rev-vdW-DF2 run on orthorhombic AuH4In [Cmmm] finished: formation energy = 0.34 eV per atom
LDA run on dhcp Cu, +0.5% [11-20] uniaxial strain finished: lowest optical phonon at the zone centre (negative if imaginary) = 84.59 cm⁻¹
PBEsol run on 27R-CSi finished: formation energy = -0.27 eV per atom [experiment: CSi (phase not stated): formation enthalpy -65.3 kJ/mol (298 K, marked uncertain)]
PET-OMat-S (machine-learned potential) run on trigonal HfN3TiZr [P3m1] (remark: without LO-TO splitting) finished: highest zone-center phonon frequency = 541 cm⁻¹
LDA run on monoclinic CGeSiSn [Cm] finished: density of states within about 0.2 eV of the Fermi level = 0.279 states/eV per atom
MACE-MPA-0 (machine-learned potential) run on GePb4C4Sn [Imm2] finished: shear modulus (Hill average) = 13.31 GPa, Young's modulus (Hill average) = 37.63 GPa
HSE06 run on antifluorite Li2Se [Fm-3m], +1% biaxial strain in the (110) plane finished: calculated smallest direct gap = 4.194 eV
PBE run on monoclinic AlGa2N6Sc3 [Cm], ε_biax = +0.8% in the (100) plane finished: longest distance from Sc to its first shell of neighbours = 2.138 Å, strain normal to the (100) plane = -0.582 %
r2SCAN run on orthorhombic GeHfO8Zr2 [Amm2], P = 3 GPa finished: volume = 10.8 Å³ per atom
PBEsol run on Mn2Ag4GaSn [R-3m] finished: net magnetic moment = 1.03 μB per atom
PBEsol run on antifluorite Rb2Te [Fm-3m] finished: melting point = 886.6 K [experiment: Rb2Te (phase not stated): melting point 775 °C, or 1048 K]
SevenNet-0 (machine-learned potential) run on trigonal Al2Au3Cu2Pd2 [P3m1] finished: formation energy = -0.36 eV per atom